Calculated properties

| Compound | System | Theory | Remark | Lattice constant a [Å] | Lattice parameter b [Å] | c lattice parameter [Å] | Volume per formula unit [Å3] |
|---|---|---|---|---|---|---|---|
| perovskite-type CaTiO3 | Pnma (No. 62), unstressed, pseudo-cubic axes ordered a ≤ b ≤ c | DFT (LDA) | this method missed its lab check | 3.757 | 3.772 | 3.772 | 53.45 |